First-principles data

Formula, Symmetry, System, Theory, WF [eV]
AuLa5Te4, "I4/m, no. 87", (310) surface, DFT (r2SCAN), 2.88
Bi3Po4, "R-3m, no. 166", (0001) surface, r2SCAN+rVV10, 4.17